We ran ωB97X-D3(BJ) on gaseous GeMe3(Me-amd) (name: (N,N'-dimethylacetamidinato)trimethylgermane) and found that its zero-point energy is 6.613 eV.